Formula; Symmetry; System; Functional; Remark; Result
Pd9CuBi2; P4/mmm; Sb incorporated on the Bi sublattice, 1 out of 4; r2SCAN+SOC; -; substitution energy E_sub -0.79 eV
MgZr4Zn; P4/mmm; (110) surface, 8.9 Å film; SCAN+rVV10; -; work function 3.91 eV
Ti3Nb2C2N3; I4/mmm; -; PET-OMAD-S (machine-learned potential); -; bulk modulus B0 269 GPa
SrHOI; P63mc; neutral O interstitial, 32-atom cell; DD-RSH-CAM; -; "calculated largest energy gap near the Fermi level 4.982 eV; calculated energy of the lowest unoccupied state relative to the highest occupied state 4.982 eV"
ordered Cd0.2Zn0.8Se0.8Te0.2(100) surface; I-4m2; 4.1 Å thin film; PBEsol; -; E_vac − E_VBM 5.43 eV
Y4SnN2S; P-6m2; Te incorporated on the S sublattice, 1 out of 4; LDA; doubtful: it includes the strain energy of another functional's geometry; substitution energy E_sub 2.79 eV
TiV3Ru8Ni4; I4/mmm; -; PBEsol; -; "longitudinal sound speed in the polycrystalline material 6.677 km s⁻¹; vt (polycrystal) 3.638 km s⁻¹; θD from the mean sound velocity 520.0 K"
GdTlSe2; R-3m; -; PET-OMat-S (machine-learned potential); -; V/N 30.1 Å3/atom